DFT-r2SCAN predicts that Ca2TiMoO6 (calcium titanium molybdenum oxide) [No. 123] (remark: doubtful: it includes the strain energy of another functional's geometry) has an E<sub>f</sub> of -3.0 eV/atom. DFT-PBEsol predicts that Mg<sub>2</sub>Cd<sub>3</sub>O<sub>5</sub> [#44] has a volume per atom of 14 Å³/atom. DFT-PBE gives CaAg4As2 [R-3m] a calculated energy gap of 0.0 eV. When GeO2 (rutile, P42/mnm) at ambient pressure is measured, the band gap is 4.68 eV. HSE06@PBE gives beta-quartz germanium dioxide (at 4 GPa) a calculated direct gap E<sub>g</sub>,dir of 5.446 eV.